{"compound": "In3Ga3PSb5", "space_group": "Pm", "system": "under uniaxial strain of +2.4% in the [001] direction", "method": "DFT (r2SCAN)", "longest distance from Ga to its first shell of neighbours [Å]": 2.699, "mean transverse strain [%]": -0.436}
{"compound": "La2AgPb", "space_group": "Fm-3m", "method": "optB86b-vdW", "elastic constant C44 [GPa]": 22.63, "Poisson's ratio (Hill average)": 0.375, "longitudinal speed of sound in a polycrystal [km/s]": 2.988, "transverse speed of sound in a polycrystal [km/s]": 1.335, "elastic Debye temperature [K]": 145.2}